We ran r2SCAN with the coupling to phonons on Nb2MoB2 (P4/mbm) and found that its γ (r2SCAN, with SOC correction if any) is 3.76 mJ/(mol K²). We ran r2SCAN with the coupling to phonons on Pd5ZnS (P4/mmm) and found that its γ (r2SCAN, with SOC correction if any) is 7.10 mJ/(mol K²). We ran r2SCAN with the coupling to phonons on Ba4LaO5 (I4) and found that its γ (r2SCAN, with SOC correction if any) is 6.68 mJ/(mol K²). When Pt3Te8 (R-3) is calculated with Eliashberg theory (on r2SCAN's linear response, with PBEsol's spin-orbit correction), the γ (r2SCAN, with SOC correction if any) is 11.11 mJ/(mol K²), the anisotropic Migdal–Eliashberg critical temperature Tc (r²SCAN, SOC-corrected where applicable) is 1.0 K, the λep (r2SCAN, with any SOC correction) is 0.51, the r2SCAN-based isotropic Migdal–Eliashberg critical temperature corrected for spin-orbit interaction where applicable is 0.8 K, the clean-limit λL (r2SCAN, SOC-corrected where applicable) is 157 nm and the clean-limit coherence length (r2SCAN, with any SOC correction) is 345 nm. When Sr2Pt2Cu (Immm) is calculated with Eliashberg theory (on r2SCAN's linear response, with PBEsol's spin-orbit correction), the γ (r2SCAN, with SOC correction if any) is 4.81 mJ/(mol K²), the anisotropic Migdal–Eliashberg critical temperature Tc (r²SCAN, SOC-corrected where applicable) is 0.0 K, the λ is 0.22, the superconducting transition temperature from isotropic Eliashberg theory is 0.0 K, the product λ⟨ω²⟩ of EPC constant and mean square phonon frequency in r2SCAN, with any SOC correction is 28 meV² and the logarithmic average phonon frequency ω_log in r2SCAN, including any spin-orbit correction is 10.0 meV. We ran r2SCAN with the coupling to phonons on BaSrZn (P4/nmm) and found that its γ (r2SCAN, with SOC correction if any) is 8.86 mJ/(mol K²). When BaAuGa (P213) is calculated with Eliashberg theory (on r2SCAN's linear response, with PBEsol's spin-orbit correction), the γ (r2SCAN, with SOC correction if any) is 1.93 mJ/(mol K²), the anisotropic Migdal–Eliashberg critical temperature Tc (r²SCAN, SOC-corrected where applicable) is 0.0 K, the λep (r2SCAN, with any SOC correction) is 0.19, the r2SCAN-based isotropic Migdal–Eliashberg critical temperature corrected for spin-orbit interaction where applicable is 0.0 K, the λ⟨ω²⟩ is 25.8 meV² and the logarithmic average phonon frequency ω_log in r2SCAN, including any spin-orbit correction is 8.7 meV. We ran r2SCAN with the coupling to phonons on Y2Nb2C3 (C2/m) and found that its γ (r2SCAN, with SOC correction if any) is 9.08 mJ/(mol K²).